With PBEsol (partly with r²SCAN force constants) + T-matrix and Boltzmann transport, we obtain for Ru at the Ge position (RuGe) in zinc-blende Ge0.5Si0.5 (ordered cell, neutral defect) (remark: the same calculation in r2SCAN missed its lab check; from a small supercell, whose images affect the defect strongly; the real, disordered material conducts heat much less well) a defect concentration at which κ_latt(300 K) is 10% below its defect-free value of 1.3e+19 per cm³ and a defect concentration at which κ_latt(300 K) is 50% below its defect-free value of 2.1e+20 per cm³.